DFT results

Formula & Space group & Theory & Result \\
\hline
La$_{2}$YAg$_{2}$ & P4/mbm & DFT (r2SCAN) & absorption cross section per unit volume of a small sphere in water from 400 to 700 nm 31 μm²/μm³; absorption cross section per unit volume of a small sphere in water from 700 to 1350 nm 5.0 μm²/μm³ \\
molybdenum(VI) oxide & Pna2$_{1}$ & DFT (r2SCAN) & effective mass of electrons 0.73 m_e \\
AgZn6Ga & R-3 & DFT (r2SCAN) & ε″ (interband, 3 eV) 10; ε″ (interband, 5 eV) 2.2 \\
V$_{3}$Mn$_{4}$Co & P4/mmm & DFT (r2SCAN) & wavelength at the reflectance minimum 620 nm; reflectivity at the dip wavelength 48 % \\
Fr$_{4}$CaMg$_{3}$F$_{12}$ & R$\bar{3}$m & DFT (r2SCAN) & V/N 17.4 Å^3/atom \\
CoPd$_{6}$Cu & Fm$\bar{3}$m & DFT (r2SCAN) & formation energy from the elements -0.02 eV per atom \\
C$_{8}$H$_{12}$Cu$_{2}$O$_{8}$P$_{2}$ & P2$_{1}$/c & hybrid DFT (HSE06) & calculated band gap 3.00 eV \\
Ti$_{6}$ZnGa$_{2}$ & C2/m & DFT (r2SCAN) & avg. Bader vol. (Ti) 14.4 Å^3; avg. Bader vol. (Zn) 18.2 Å^3; avg. Bader vol. (Ga) 21.3 Å^3 \\